Simulation summary

formula & symmetry & case & method & remark & distance from the Bi atom to its nearest neighbour, As (charge +1) [Å] & displacement of the Bi atom from the lattice site (charge +1) [Å] & distance from the Bi atom to its nearest neighbour, As (charge -1) [Å] & displacement of the Bi atom from the lattice site (charge -1) [Å] \\
\hline
α-As$_{2}$Te$_{3}$ & No. 12 & Bi dopant on a Te site, 4i lattice site, nearest-neighbour shell of 3 As atoms, mean separation 2.80 Å & DD-RSH-CAM & this charge state isn't settled & 2.83 & 0.92 & 2.84 & 0.40 \\